Computed values

Q: What does DFT-r2SCAN give for CaCu3Ga2Nb2O12 (Pn-3)?
A: The electron effective mass m* is 7.50 m0.

Q: What does DFT-r2SCAN give for Y2Ni4InGe3 (P-4m2)?
A: The unscreened Drude plasma energy is 4.60 eV, the smallest eigenvalue of the unscreened plasma frequency tensor is 4.03 eV, the lowest plasmon excitation energy is 15.51 eV, the plasmonic quality factor −ε1/ε2 at 633 nm is 0.20, the solar absorptance at zero transmittance is 42 % and the VLT (10 nm film) is 34 %.

Q: What does DFT-r2SCAN give for SrNiIrP2 (I-4m2)?
A: The ρ × λ (worst axis) is 23.1 ×10⁻¹⁶ Ω m².

Task: estimate the DFT-r2SCAN result for Ca2H2(CN2) (P-3m1).
Answer: size of the H NMR quadrupolar coupling CQ 0.0005 MHz and highest ν_NQR(H) 0.0004 MHz

Q: What does DFT-r2SCAN give for Na3Mn2PuSe6 (C2/m)?
A: The cell volume per atom is 23.3 Å³/atom.

Task: estimate the DFT-r2SCAN result for Sr2Pt4CuSn3 (P-4m2).
Answer: computed bandgap 0.00 eV

Q: What does r²SCAN+rVV10 give for BaGaN (Pmma)?
A: The density of electronic states at εF is 0.16 per eV per atom.

Q: What does DFT-HSE06 give for Cu2NiIrO6 (R3)?
A: The computed direct gap Eg^dir is 0.71 eV.